Simulation summary

Crystal	Space group	System	Theory	Remark	V/N [Å³/atom]
tetragonal strontium lead titanium oxide SrPbTi2O6	I4mm, #107	+0.75% strain applied along the [100] axis	DFT (PBE)	-	13
tetragonal V2HF	P-4m2, #115	-	MACE-MPA-0 (machine-learned potential)	doubtful: it relaxed to a cell whose proportions differ from the given one's by over 8%	14